Calculated properties

surface reaction RuF5(ads) + Al(ads) → RuF4(ads) + AlF(ads) on Ru(0001) / rev-vdW-DF2 (remark: further bonds break past the saddle) / breaking Ru-F bond distance at the TS: 2.00 angstrom / fluorine-aluminum distance in the activated complex (bond being formed): 3.26 angstrom / imaginary frequency of the transition state (magnitude, rigid slab): 47 cm-1 / Bader charge on the adsorbate in the transition state (net): -0.50 e / ΔE_ZPE‡ for the forward reaction: -0.01 eV